Formula & Symmetry & System & Functional & Result \\
\hline
V$_{6}$SiC$_{3}$ & P2$_{1}$/m, monoclinic & neutral vacant vanadium site (site 3 of 6), 40-atom cell & r²SCAN & N(E) within ~0.4 eV of E$_{F}$ 0.585 states/eV per atom \\
MnReIr$_{8}$ & P4/m, tetragonal & - & WC & N(E) within ~0.4 eV of E$_{F}$ 0.896 states/eV per atom; degree of spin polarisation around E$_{F}$ -0.95 %; largest atomic spin magnetic moment 2.808 μB \\
Sc2Ga2Al & P4/mbm & neutral Al-on-Sc antisite, 30-atom cell & r2SCAN+SOC & N(E) within ~0.4 eV of E$_{F}$ 0.439 states/eV per atom \\
BaHfP$_{2}$ & R-3m, rhombohedral & - & r²SCAN & N(E) within ~0.4 eV of E$_{F}$ 0.153 states/eV per atom \\
MnAl & Pm-3m & Hf substituting for Mn, 1 in 16 & r²SCAN & N(E) within ~0.4 eV of E$_{F}$ 0.505 states/eV per atom; degree of spin polarisation around E$_{F}$ -40.43 %; largest atomic spin magnetic moment 3.515 μB \\
Hf$_{4}$BiAsP$_{2}$ & P-6m2, hexagonal & titanium replacing hafnium (3-fold site), 1 in 16 & HSE06 & N(E) within ~0.4 eV of E$_{F}$ 0.217 states/eV per atom \\
PtCu3Al3 & R3m & Hg substituting for Al (next to 9 Al and 3 Pt), 1 in 12 & GAM & N(E) within ~0.4 eV of E$_{F}$ 0.347 states/eV per atom \\
Ti$_{5}$Se$_{4}$ & I4/m, tetragonal & - & GAM & N(E) within ~0.4 eV of E$_{F}$ 0.729 states/eV per atom \\